DFT results

At the r2SCAN+rVV10 level, tetragonal Ca3InS4 (I4/mmm) shows a photon-energy span of the optically clear window above the lowest-lying plasmon mode of 1.10 eV, a width of the hyperbolic energy window of 1.11 eV, a CIELAB chroma C*ab of 11, a perceptual lightness L* of 47, a red–green coordinate a* of -3 and a CIE b* of -11.

At the r2SCAN level, rhombohedral Zr3NbC2N2 (R-3m) shows a photon-energy span of the optically clear window above the lowest-lying plasmon mode of 0.00 eV, a width of the hyperbolic energy window of 0.00 eV, a CIELAB chroma C*ab of 41, a perceptual lightness L* of 70, a red–green coordinate a* of 24 and a CIE b* of 34.